Crystal & System & Theory & Result \\
\hline
transition state of the gas-phase protolysis MoH2Cp2 + HBr → MoHCp2Br + H2 & singlet reaction channel & ωB97X-D3(BJ) & Mo···H separation in the bond undergoing cleavage 2.38 Å; Mayer bond order of the breaking Mo–H bond 0.18; H···Br separation in the bond undergoing cleavage 2.41 Å; Mayer bond order of the breaking H–Br bond 0.04; bond-forming Mo···Br distance 3.31 Å; Mayer bond order of the developing molybdenum–bromine bond 0.35 \\
the reactant complex of the gas-phase abstraction MoH2(EtCp)2 + O → MoH(EtCp)2 + OH & triplet & ωB97X-D3(BJ) & interatomic distance R(Mo-H) for the bond cleaved during the reaction 1.68 Å; MBO of the Mo–H bond that breaks in the reaction 0.78; O-H bond distance (bond that forms during the reaction) 1.94 Å; MBO of the O–H bond that forms in the reaction 0.07 \\
the transition state of the gas-phase reaction MoH2Cp2 + SiCl(OSiH3)3 → MoHCp2Cl + SiH(OSiH3)3 & singlet path; second reactant: a molecular model of a chloride; surface modeled: silica & ωB97X-D3(BJ) & Mo···H separation in the bond undergoing cleavage 2.10 Å; Mayer bond order of the breaking Mo–H bond 0.18; Si···Cl separation in the bond undergoing cleavage 2.87 Å; Mayer bond order of the breaking Si–Cl bond 0.27; bond-forming Mo···Cl distance 3.18 Å; Mayer bond order of the developing molybdenum–chlorine bond 0.31 \\
reactant complex of the gas-phase reaction MoH2Cp2 + Si(OH)(CH3)(OSiH3)2 → MoH(OSi(CH3)(OSiH3)2)Cp2 + H2 & singlet; second reactant: a molecular model of a silanol beside a methyl; surface modeled: a low-k organosilicate & ωB97X-D3(BJ) & interatomic distance R(Mo-H) for the bond cleaved during the reaction 1.68 Å; MBO of the Mo–H bond that breaks in the reaction 0.83; interatomic distance R(H-O) for the bond cleaved during the reaction 0.97 Å; MBO of the H–O bond that breaks in the reaction 0.85; Mo-O bond distance (bond that forms during the reaction) 3.77 Å; MBO of the Mo–O bond that forms in the reaction 0.00 \\
the gas-phase ligand exchange Mo((CH3)3CN)2(N(CH3)2)2 + SiH2Cl2 → MoH((CH3)3CN)2(N(CH3)2) + SiHCl2N(CH3)2 & - & ωB97X-D3(BJ) & newly formed Mo–H bond distance in product 1 1.72 Å; Mayer bond order (MBO) of the newly formed Mo–H bond in the first product 0.90; Hirshfeld atomic charge of molybdenum in product 1 0.65 e; d(Si–N) of the new bond in the second product 1.69 Å; Mayer bond order of the second product's new silicon–nitrogen bond 1.24; q_Hirshfeld(Si) in product 2 0.37 e \\
the gas-phase ligand exchange MoHCl4 + BH3 → MoH2Cl3 + BH2Cl & - & ωB97X-D3(BJ) & newly formed Mo–H bond distance in product 1 1.64 Å; Mayer bond order (MBO) of the newly formed Mo–H bond in the first product 0.83; Hirshfeld atomic charge of molybdenum in product 1 0.56 e \\
gas-phase ligand-exchange reaction MoI4 + SiH2Cl2 → MoHI3 + SiHCl2I & - & ωB97X-D3(BJ) & newly formed Mo–H bond distance in product 1 1.65 Å; Mayer bond order (MBO) of the newly formed Mo–H bond in the first product 0.97; Hirshfeld atomic charge of molybdenum in product 1 0.36 e; d(Si–I) of the new bond in the second product 2.40 Å; Mayer bond order of the second product's new silicon–iodine bond 1.21; q_Hirshfeld(Si) in product 2 0.30 e \\
the reactant complex of the gas-phase ligand exchange MoH2(EtCp)2 + AlCl3 → MoH(EtCp)2Cl + AlHCl2 & singlet & ωB97X-D3(BJ) & interatomic distance R(Mo-H) for the bond cleaved during the reaction 1.68 Å; MBO of the Mo–H bond that breaks in the reaction 0.71; interatomic distance R(Al-Cl) for the bond cleaved during the reaction 2.16 Å; MBO of the Al–Cl bond that breaks in the reaction 1.04; Mo-Cl bond distance (bond that forms during the reaction) 4.03 Å; MBO of the Mo–Cl bond that forms in the reaction 0.00 \\